GaInN2 (P3m1) / PBEsol on HSE06 bands + spin-orbit coupling / basal-plane hole mobility at room temperature: 55.83 cm²/(V s) / hole mobility parallel to c at room temperature: 33.11 cm²/(V s) / average hole drift mobility in the plane of strain at room temperature: 55.83 cm²/(V s) / mobility of holes along the normal to the strained plane at room temperature: 33.11 cm²/(V s)
2H-stannic sulfide (P-3m1) / PBEsol on HSE06 bands + spin-orbit coupling / basal-plane hole mobility at room temperature: 5.933 cm²/(V s) / hole mobility parallel to c at room temperature: 40.62 cm²/(V s) / hole mobility parallel to the applied stress at room temperature: 5.933 cm²/(V s) / average hole mobility perpendicular to the stress at room temperature: 23.28 cm²/(V s)